Calculated properties

When a (110)-oriented surface of CoAgAl2 (Fm-3m, No. 225) (8.5 Å thick film) is calculated with TASK, the work function is 4.47 eV.
When a (100)-oriented surface of Sr2MgRhO6 (I4/m, No. 87) (11.0 Å thick film) is calculated with PBEsol (remark: not the ground state; doubtful), the work function is 5.50 eV.
We ran PBEsol on the (11-20) surface of IrCu3Al6 (P3m1) (6.2 Å film) and found that its work function is 4.65 eV.
We ran r2SCAN on a (010)-oriented surface of ZrPdSn (Pnma, No. 62) (9.0 Å thick film) and found that its work function is 4.37 eV.
We ran r2SCAN on a (100)-oriented surface of RhPdAs (P4/nmm, No. 129) (7.7 Å thick film) and found that its work function is 4.63 eV.
We ran optB88-vdW on a (110)-oriented surface of LiNi2Si (Fm-3m, No. 225) (3.9 Å thick film) and found that its work function is 3.75 eV.
We ran PBEsol on a (110)-oriented surface of Zr2Ti2N3 (C2/m, No. 12) (9.0 Å thick film) and found that its work function is 3.16 eV.
When a neutral S vacancy (site 3 of 4) in a sheet of Hf2ZrS4Se2 (27-atom cell) is calculated with r²SCAN+D3(BJ)-ATM, the work function is 4.89 eV.
When a (001)-oriented film of Ba3Ag2Sn2 (thickness ≈ 8 Å, indices referred to the ordered cell, Si substituted for the outermost Sn) is calculated with HSE06, the work function is 2.25 eV.
When a (001)-oriented surface of FeAs4 (C2/m, No. 12) (18.6 Å thick film) is calculated with r2SCAN, the work function is 4.93 eV.
When a (100)-oriented surface of BaCuAlSi2 (I-4m2, No. 119) (4.3 Å thick film) is calculated with r2SCAN, the work function is 2.98 eV.
When a (010)-oriented surface of MgHf5N6 (C2/m, No. 12) (14.2 Å thick film) is calculated with vdW-DF2, the work function is 3.36 eV.
We ran HSEsol on the (001) surface of Pd5S2 (C2/c) (10.7 Å film) and found that its work function is 5.38 eV.
We ran HSE06 on a (110)-oriented surface of La2ZnIn (P4/mmm, No. 123) (5.3 Å thick film) (remark: doubtful: the cells may differ in a second way, such as a distortion that only some of them made, so their differences needn't come from the stated change) and found that its work function is 2.99 eV.
When a (101)-oriented surface of Pd4Ag3 (I4/mmm, No. 139) (8.3 Å thick film) is calculated with rev-vdW-DF2, the work function is 4.80 eV.
We ran r²SCAN+SOC on a (100)-oriented surface of BaAg2AlSe4 (I222, No. 23) (10.4 Å thick film) (remark: doubtful: a label or description may not fit the structure that was computed) and found that its work function is 5.72 eV.